{"compound": "copper zirconium telluride (CuZr3Te6)", "space_group": "P31m, trigonal", "system": "compare: mixture", "method": "PBEsol against the same mixture", "formation energy with respect to competing phases (PBEsol) [meV per atom]": 24}
{"compound": "Ag-Au-Zn compound AgAu2Zn", "space_group": "Fm-3m, cubic", "method": "DFT (r2SCAN)", "cell volume per atom [Å^3/atom]": 16.6}
{"compound": "cesium lead hydride (CsPbH)", "space_group": "R-3m, rhombohedral", "method": "DFT (r2SCAN)", "net spin moment [Bohr magnetons per atom]": 0.00}
{"compound": "palladium copper hydride (PdCuH)", "space_group": "P2_13, cubic", "method": "DFT (r2SCAN)", "formation energy from the elements [eV per atom]": 0.00}